We ran r2SCAN on HSE06 geometries on Cd on Ga's site next to Cd on Ga's site in wurtzite GaN (P63mc) (charge -1, spin 1/2, about Cs symmetry, nucleus: Ga with 4 N at 1.92 to 1.96 Å, 5.04 Å from the atom with the most spin, mean of 2 alike) and found that its ⁶⁹Ga quadrupolar coupling constant CQ is -6.52 MHz and its net unpaired spin inside the atomic Voronoi polyhedron is 0.001 electrons.
When F on O's site next to Zn on Ga's site in beta-Ga2O3 (C2/m) (charge +1, spin 1/2, on the Ga site with 4 O at a mean 1.84 Å and the O site with 3 Ga at a mean 1.91 Å, about C1 symmetry, nucleus: Ga with 4 O at 1.82 to 1.90 Å, 1.9 Å from the atom with the most spin) is calculated with r2SCAN on HSE06 geometries, the ⁶⁹Ga quadrupolar coupling constant CQ is 27.0 MHz and the net unpaired spin inside the atomic Voronoi polyhedron is -0.005 electrons.